Crystal; Functional; Result
In in contact with InAlP2(001); r²SCAN; γ_int 0.405 J m-2
Au in contact with Cd2SeTe(110); r²SCAN; γ_int 0.629 J m-2
HfGe2 on AlAs(001); r²SCAN; γ_int 0.0164 J m-2
TiSi2 in contact with CdZnTe2(001); r²SCAN; γ_int 1.18 J m-2
Er5Si3 on SiGe(001); r²SCAN; γ_int 0.258 J m-2
WGe2 in contact with Cd2SeTe(001); r²SCAN; γ_int 1.37 J m-2
Ni/Pb interface; r²SCAN; "γ_int 0.625 J m-2; ideal work of adhesion 1.81 J m-2"
Lu3Si5 in contact with InAlAs2(001); r²SCAN; γ_int 0.0659 J m-2
Sr on Cd2SeTe(110); r²SCAN; γ_int -4.01 J m-2
CoSi in contact with InAlP2(001); r²SCAN; γ_int 1.77 J m-2
IrO2 in contact with Ge(111); r²SCAN; γ_int -1.75 J m-2
Pt in contact with AlAs(001); r²SCAN; γ_int -1.58 J m-2
Ru2Si in contact with GaP(110); r²SCAN; γ_int 0.780 J m-2
Y3Si5 in contact with Cd2SeTe(001); r²SCAN; γ_int -0.340 J m-2
Nb in contact with GaP(001); r²SCAN; γ_int -0.561 J m-2
K on SiGe(110); r²SCAN; γ_int 0.314 J m-2
CoSi in contact with ZnTe(001); r²SCAN; γ_int 1.78 J m-2
Ta in contact with GaSb(110); r²SCAN; γ_int 0.875 J m-2
Gd3Si5 on Ge(001); r²SCAN; γ_int -0.212 J m-2
Na in contact with InAlP2(001); r²SCAN; γ_int -0.391 J m-2
Mo in contact with Ga2AsSb(001); r²SCAN; γ_int 1.29 J m-2
Rh2Si in contact with Si(001); r²SCAN; γ_int 0.459 J m-2
Y3Si5 in contact with GaSb(001); r²SCAN; γ_int 0.362 J m-2
Sc3Si5 in contact with CdS(000-1); r²SCAN; γ_int -1.32 J m-2